Computed values

## AuTeI (P21/c), (001) surface, 14.3 Å film
PBE results
ionization potential: 5.6 eV

## Sb2SeTe2 (R3m), sheet, number of layers: 1
PBE+D3 results
remark: doubtful
ionization potential: 5.2 eV